Calculated properties

* aqueous [Hf(C2O4)(OH)(H2O)4]⁺, pentagonal bipyramidal, singlet, ligand bound by 2 carboxyl O; ligand, in any protonation state: oxalate: B3LYP-D4/C-PCM with no outer waters shortest Hf–O(carboxyl) bond length 2.147 Å, greatest interatomic distance between hafnium and a carboxyl oxygen bonded to it 2.153 Å, bond length R(Hf–OH) 1.920 Å, shortest Hf–OH2 bond length 2.248 Å, longest Hf–O(aqua) distance 2.293 Å